| Formula | Space group | Functional | Result |
|---|---|---|---|
| Na3BiSiO4(CO3) | P21/m | r2SCAN | energy above hull (E_hull) 13 meV atom⁻¹; cohesive energy 4.95 eV/atom; crystal density 4.20 g/cm³; ΔH_f (incl. SOC) -2.017 eV/atom |
| Sc-Co-In compound Sc5CoIn4 | P4/mmm, #123 | r2SCAN | unscreened plasma energy of the conduction electrons 3.74 eV; minimum principal-axis bare plasma energy ħω_p,min 2.62 eV; energy of the lowest plasmon mode 13.06 eV; absorptance averaged over the solar spectrum in the opaque limit 47 %; visible light transmittance of a 10 nm film 25 %; energy width ΔE of the hyperbolic window 0.00 eV |
| calcium cadmium cobalt oxide Ca3Cd3CoO8 | R-3m, #166 | r²SCAN+U shifted to the HSE06 gap | direct absorption edge (α = 1 μm⁻¹) 3.10 eV; theoretical optical absorption onset relative to E_g 0.47 eV; direct absorption edge (α = 10 μm⁻¹) 3.43 eV; direct contribution to the absorption coefficient at 589 nm 0.00 per μm; ideal solar cell efficiency for a 0.5 μm thick absorber with direct absorption only 3.1 % |
| Y-Ni-Ir compound Y2NiIr2 | C2/c, #15 | r2SCAN | real part of the relative permittivity at 633 nm -1.3; ε″(633 nm) 19 |
| Zr4CuGa3 | Pmm2 | r2SCAN | single-crystal elastic constant C11 143 GPa; single-crystal elastic constant C12 124 GPa; single-crystal elastic constant C13 79.1 GPa; single-crystal elastic constant C22 190 GPa; single-crystal elastic constant C23 64.3 GPa; single-crystal elastic constant C33 249 GPa |
| HfVO4 | C2/m | r²SCAN+U | formation energy from the elements -3.1 eV/atom |
| MgNi2Zn3 | P6/mmm | r2SCAN | formation energy from the elements -0.2 eV/atom |
| Sr-Au-In-Ga compound Sr2Au3InGa4 | P-4m2, #115 | r2SCAN | number of electrons in occupied 4s states per Ga atom 1.3; occupied Ga 4s band centre relative to E_F -6.30 eV; number of electrons in occupied 4p states per Ga atom 2.5; occupied Ga 4p band centre relative to E_F -2.89 eV |
| Sr-Zn-In compound SrZn2In2 | I4/mmm, #139 | r2SCAN | energy width ΔE of the hyperbolic window 0.00 eV; average interband contribution to Im(ε) in the 800–2500 nm range 18 |
| NaCl-type HgSe | - | r2SCAN | color coordinate L* 73; CIE 1976 a* coordinate -2; b* -8; chroma (C*_ab) 8 |
| Sr-Pt-Sn compound Sr3Pt3Sn | Cmcm, #63 | r2SCAN | volume-normalized absorption cross section of a small nanosphere in water (400–700 nm) 25 μm²/μm³; volume-normalized absorption cross section of a small nanosphere in water (700–1350 nm) 7.4 μm²/μm³ |
| Yb3PbO | Pm-3m | r2SCAN | absorptance averaged over the solar spectrum in the opaque limit 56 %; visible light transmittance of a 10 nm film 35 %; average interband contribution to Im(ε) in the 800–2500 nm range 18 |